Calculated properties

At the r²SCAN+U level, W2OsFeNa4O12 (P-1) shows an atomic volume of 11.1 A^3/atom.
According to r²SCAN+rVV10, Y2ScNi2Bi5 intermetallic (C2/m) has an atomic volume of 25.6 A^3/atom.
At the r²SCAN+U level, iron indium gallium oxide (Fe3InGaO6) (P1) shows an atomic volume of 12.1 A^3/atom.
At the r²SCAN+rVV10 level, Ru2P2S (Cmc21) shows an atomic volume of 14.9 A^3/atom.
According to r²SCAN+rVV10, Cu5TeS4 (P-3m1) has an atomic volume of 17.9 A^3/atom.
According to r²SCAN+rVV10, V3As2Se3 (P1) has an atomic volume of 20.0 A^3/atom.
At the r²SCAN level, AgScIr2O6 (Pnma) shows an atomic volume of 11.8 A^3/atom.
According to r²SCAN, tantalum silicide (Ta5Si6) (P4/mbm) has an atomic volume of 15.1 A^3/atom.
At the r²SCAN level, calcium lanthanum arsenide (Ca3LaAs3) (P213) shows an atomic volume of 26.4 A^3/atom.
According to r²SCAN, VCrCoCaSe6 (P312) has an atomic volume of 22.1 A^3/atom.
According to r²SCAN+U, Fe3B2O6 (Pnnm) has an atomic volume of 9.9 A^3/atom.
According to r²SCAN+rVV10, tin molybdenum oxide (SnMo2O5) (P21/c) has an atomic volume of 13.0 A^3/atom.
At the r²SCAN+rVV10 level, Mn4HTe2Br3 (P3m1) shows an atomic volume of 24.9 A^3/atom.
According to r²SCAN, Nb3V2Ge (C2) has an atomic volume of 15.9 A^3/atom.
At the r²SCAN level, indium tungsten nitride (In2WN4) (P21/c) shows an atomic volume of 17.1 A^3/atom.
According to r²SCAN+rVV10, SnGe2Sb (P-3m1) has an atomic volume of 25.8 A^3/atom.